DFT results

When ordered Si$_{0.5}$Ge$_{2.5}$N$_4$ [Pm, monoclinic] ((001) in-plane biaxial strain of +2.4%) is calculated with TPSS, the electron band mass is 0.26 m_e.

We ran DFT (PBEsol) on Sc$_4$InGaN$_6$ [Pm, monoclinic] and found that its electron band mass is 0.44 m_e.

When B$_3$Sb$_2$As [Imm2, orthorhombic] ((001) in-plane biaxial strain of +1.5%) is calculated with DFT-LDA, the electron band mass is 0.29 m_e.

When Sn$_2$Ge$_2$SSe$_3$ [Pm, monoclinic] (strained +3.6% in shear between [010] and [001]) is calculated with DFT-LDA (remark: doubtful), the electron band mass is 0.22 m_e.

When anti-Ruddlesden-Popper Sr$_4$Sb$_2$O [I4/mmm, tetragonal] is calculated with DFT (PBE), the electron band mass is 0.22 m_e.

We ran DFT (PBEsol) on Zn$_2$Al$_2$O$_5$ [P6$_3$/mmc, hexagonal] ((10$\bar{1}$0) in-plane biaxial strain of -2%) and found that its electron band mass is 0.30 m_e.

When CdZnTe2 [P3m1] is calculated with DFT (PBEsol), the electron band mass is 0.07 m_e.

When Ag$_4$FCl$_3$ [P4/mmm, tetragonal] ((110) in-plane biaxial strain of +1%) is calculated with GFN1-xTB (tight binding), the electron band mass is 0.93 m_e.

When Al$_3$As$_2$Sb [C222$_1$, orthorhombic] is calculated with DFT (PBEsol) (remark: doubtful), the electron band mass is 0.31 m_e.

When KH$_2$PO$_3$S [Cm, monoclinic] ((010) in-plane biaxial strain of +1%) is calculated with DFT-LDA, the electron band mass is 0.44 m_e.

When La$_2$AlLuO$_6$ [Pm, monoclinic] (+1.6% biaxial (001) strain at constant perpendicular cell length) is calculated with DFT (PBE), the electron band mass is 0.52 m_e.

We ran rev-vdW-DF2 on Sc3InAl2N6 [C2] (-1% uniaxial strain along [001]) and found that its electron band mass is 0.47 m_e.

When MgHgIn$_4$S$_8$ [F$\bar{4}$3m, cubic] is calculated with r2SCAN meta-GGA, the electron band mass is 0.12 m_e.

We ran MS2 on Cs$_2$SnBrClI$_4$ [I4mm, tetragonal] ((001) in-plane biaxial strain of -1.5%) and found that its electron band mass is 0.33 m_e.

When GaYN$_2$ [Cm, monoclinic] is calculated with DFT-LDA, the electron band mass is 0.25 m_e.

When ordered W$_{0.5}$Mo$_{0.5}$Se$_2$ [P$\bar{3}$m1, trigonal] is calculated with DFT (PBE), the electron band mass is 0.58 m_e.

We ran r2SCAN meta-GGA on ordered Hf$_{0.25}$Zr$_{0.75}$O$_2$ [Amm2, orthorhombic] and found that its electron band mass is 0.87 m_e.

When Cd5ZnTe6 [P3m1] (+0.75% biaxial strain in the (11-20) plane) is calculated with DFT-LDA, the electron band mass is 0.06 m_e.

When orthorhombic strontium stannate [Pnma, orthorhombic] is calculated with DFT (PBEsol), the electron band mass is 0.40 m_e.

When SrCaTi$_2$O$_6$ [Cmcm, orthorhombic] is calculated with DFT (PBE) (remark: doubtful), the electron band mass is 0.69 m_e.

We ran vdW-DF-C09 on ordered MoSe$_{1.5}$Te$_{0.5}$ [P3m1, trigonal] and found that its electron band mass is 0.54 m_e.

When LaScO3 [P3m1] is calculated with LAK, the electron band mass is 1.01 m_e.

When Cd$_6$S$_5$Se [P3m1, trigonal] is calculated with PBE+rVV10L, the electron band mass is 0.10 m_e.

We ran r2SCAN meta-GGA on Cs$_2$KInI$_6$ [Fm$\bar{3}$m, cubic] ((001) in-plane biaxial strain of +2.4%) and found that its electron band mass is 0.38 m_e.

When HfZrGe$_2$O$_8$ [C222, orthorhombic] is calculated with r2SCAN meta-GGA, the electron band mass is 0.55 m_e.

We ran rSCAN on SrAl2SnO6 [P-3m1] and found that its electron band mass is 0.42 m_e.

When cubic PbHfO3 [Pm-3m] is calculated with LAK, the electron band mass is 0.30 m_e.

We ran r2SCAN meta-GGA on Sr$_2$TiSnO$_6$ [Amm2, orthorhombic] (fixed Ba$_2$TiSnO$_6$ cell) and found that its electron band mass is 0.53 m_e.

We ran r2SCAN meta-GGA on Rb$_2$AgSbCl$_6$ [Fm$\bar{3}$m, cubic] and found that its electron band mass is 0.36 m_e.

We ran GLLB-SC on Ca$_2$ZnN$_2$ [I4/mmm, tetragonal] ((001) in-plane biaxial strain of +1.6%) (remark: doubtful) and found that its electron band mass is 0.45 m_e.

When SnGe$_2$SiO$_8$ [Immm, orthorhombic] is calculated with DFT (PBEsol), the electron band mass is 0.26 m_e.

When WMo$_3$Se$_5$Te$_3$ [P3m1, trigonal] is calculated with rVV10 (remark: doubtful: the gap is so narrow that the bands may be inverted), the electron band mass is 0.75 m_e.